Calculated properties

3R-tungsten disulfide (space group R3m, no. 160) (uniaxial [0001] strain of +1%) was studied in PBE+D3(BJ), where its average Poisson strain equals -0.045 %. Na<sub>5</sub>YSe<sub>2</sub>S<sub>2</sub> (space group P2<sub>1</sub>, no. 4) was studied in HSE06@PBE, where its calculated band gap equals 3.49 eV. PbZnSSe (space group P4/mmm) was studied in GGA-PBEsol, where its E<sub>form</sub> equals -0.30 eV/atom. Cu<sub>6</sub>FeGeS<sub>8</sub> (space group F-43m, no. 216) was studied in GGA-PBEsol, where its volume equals 17.4 Å³/atom. Within GGA-PBE, the cobalt nickel boride CoNi<sub>3</sub>B<sub>2</sub> (space group C2, no. 5) is found to have an electronic density of states near the Fermi level (within about 0.4 eV) of 0.827 states/eV per atom, a spin polarisation near the Fermi level of -9.74 % and a largest atomic spin magnetic moment of 0.315 Bohr magnetons. TiSnS4 (space group P-3m1) was studied in PBE+D3(BJ), where its calculated band gap equals 0.28 eV. Within DFT-LDA, Ir<sub>6</sub>Li<sub>6</sub>Zn<sub>2</sub>SnGe (space group Fmm2, no. 42) is found to have a density ρ of 11.81 g/cm^3, an average nearest-neighbor distance of 2.545 angstrom, a unit cell dimension a of 8.464 angstrom, a unit cell dimension b of 10.81 angstrom, a cell length c of 9.317 angstrom and an average of the 12 shortest interatomic distances from the Ir site of 2.658 angstrom. Within r2SCANh, SnGe<sub>4</sub>SSe<sub>4</sub> (space group C2/m, no. 12) (remark: doubtful: the step to a band edge, which was taken from another method's bands, may not hold here) is found to have a calculated band gap of 0.00 eV. Within CHGNet 0.3.0 (machine-learned potential), 2H-copper aluminum oxide (space group P6<sub>3</sub>/mmc, no. 194) is found to have a lowest zone-center optical phonon frequency (negative if imaginary) of 59.08 cm^-1. Within PET-OMat-S (machine-learned potential), Cs<sub>2</sub>Au<sub>2</sub>Br<sub>5</sub>I (space group Fmm2, no. 42) is found to have a volume of 38.8 Å³/atom. Within GGA-PBE, BaZn intermetallic (space group Pm-3m, no. 221) is found to have a calculated band gap of 0.00 eV. Within GGA-PBE, the mercury tin sulfide HgSn<sub>3</sub>S<sub>4</sub> (space group R-3m, no. 166) (remark: doubtful) is found to have a cell length c of 39.53 angstrom. beta-Sn (space group I41/amd) was studied in WC, where its electronic density of states near the Fermi level (within about 0.2 eV) equals 0.468 states/eV per atom and its ⟨v<sub>F</sub>⟩ equals 12.91 10⁵ m/s. Within GGA-PBEsol, the hafnium vanadium titanium oxide HfVTi<sub>2</sub>O<sub>8</sub> (space group Cmm2, no. 35) (+1% biaxial strain in (100), no Poisson relaxation) (remark: doubtful) is found to have a spin polarisation near the Fermi level of 93.39 % and a strain energy per atom of 2.959 meV atom⁻¹. TaNbP2 (space group Pmm2) (Pmm2 order with 38% unlike pairs) was studied in r²SCAN, where its calculated band gap equals 0.00 eV. Within revTPSS, the yttrium aluminum selenide YAlSe<sub>3</sub> (space group Imma, no. 74) (remark: doubtful: it includes the strain energy of another functional's geometry) is found to have an E<sub>form</sub> of -1.28 eV/atom.